DFT results

PBE run on MoZrTe₈ (space group P422) finished: average DOS within approximately ±0.2 eV of the Fermi level = 0.290 states/eV per atom
revTPSS run on AlZr₂C MAX phase (space group P6₃/mmc) finished: average DOS within approximately ±0.2 eV of the Fermi level = 0.336 states/eV per atom
PBE run on Hg₂STe (space group R3̄m) finished: average DOS within approximately ±0.2 eV of the Fermi level = 0.522 states/eV per atom, mean Fermi speed = 5.897 10⁵ m/s
PBEsol run on IrScSi₃ (space group I4mm), +4.5% axial strain along [110] at fixed cross-section finished: average DOS within approximately ±0.2 eV of the Fermi level = 0.320 states/eV per atom, strain energy = 15.81 meV/atom, uniaxial stress (tension positive) = 6.922 GPa